First-principles data

* CH$_{2}$(ads) on Rh(111) (1.9 CH3C5H4/nm² preadsorbed), periodic surface cell of 1.57 square nanometres: rev-vdW-DF2 q$_{Bader}$(ads) -0.32 e, ΔWF on adsorption -0.06 eV, harmonic ν$_{max}$ of the adsorbate 2927 cm^-1
* ruthenium monosilicide (RuSi) [Pm$\bar{3}$m], substitutional La on the Ru site, chemical-potential range limited by precipitation of the pure elements or by vacancies forming spontaneously, without other compounds as competing phases: RPBE on r²SCAN geometries (remark: not checked against measurements) solution energy of La under Ru-rich conditions, relative to bulk La 4.77 eV, solution energy of La under Si-rich conditions, relative to bulk La 4.30 eV
* amorphous In-Ga mixed oxide with a molar In-to-Ga ratio of 3:1, O atom (bonded to 3 In at 2.14 to 2.28 Å), quenched structure 6, no defects: r²SCAN with semicore states (remark: such values missed their lab check; a learned potential made the glass; the sign means little, as η is near 1) C_Q (e²qQ/h) of ¹⁷O 3.25 MHz
* copper (Cu) [Fm$\bar{3}$m], randomly distributed substitutional Zr on Cu sites, c = 5.8/100 per lattice site: DFT-PBEsol N(E$_{F}$) 0.38 states/(eV atom)
* fluorinated rutile SnO$_{2}$(110) (9.3 F/nm²), ligand transfer F* + AlCl2(CH3) → Cl* + AlFCl(CH3), which hands Cl to a top Sn atom (originally bonded to 5 O and 1 F), in-plane supercell area: 1.29 nm2: HSE06-D3(BJ)//r²SCAN+rVV10 (remark: r2SCAN+rVV10 missed its lab check on barriers; a lower path may exist; sensitive to the slab's thickness; the product has a lower form) E$_{a}$,overall (largest rise from any state to a later one, incl. desorption) 2.95 eV
* cubic diamond (carbon), complex of interstitial C and B at a substitutional site, charge 0, spin 1/2, about Cs symmetry, nucleus: C with 3 C at 1.53 to 1.55 Å and 1 B at 1.57 Å, 2.29 Å from the atom with the most spin, mean of 2 alike: PBEsol on HSE06 geometries isotropic ¹³C hyperfine coupling constant 30.5 MHz, axial component b of the carbon-13 hyperfine tensor (A∥ = a + 2b) 3.69 MHz, ∫(ρ↑ − ρ↓) dV over the atom's Voronoi cell 0.033 electrons
* α-quartz germania [P3$_{1}$21], complex of a vacant O site and substitutional Hf on the Ge site, charge +1, spin 1/2, about C1 symmetry, nucleus: O with 2 Ge at 1.74 to 1.78 Å, 1.78 Å from the atom with the most spin: DFT-HSE06 (remark: this charge is never the stable one) PAW-sphere p spin population of the atom 0.106 electrons
* clean cubic TaN(100) in a distorted geometry, surface Ta atom (bonded to 5 N, and to N of the adsorbate; 0.5 Å below the adsorbate-free surface's top heavy atom; one of 3 alike) beside intact adsorbed Zr(NEtMe)4, adsorbed at a surface density of 0.65 × 10¹⁴ per cm²: r²SCAN on r²SCAN+rVV10 geometries (remark: the thin slab distorts; the surface is metastable, as it has a lower form) ground-state partial charge on Ta from Bader analysis 1.88 e, QTAIM charge of Ta in the presence of the core hole, including the hole's charge 1.36 e, spread of initial-state Ta 4f7/2 binding-energy shifts over like sites (maximum minus minimum) 0.29 eV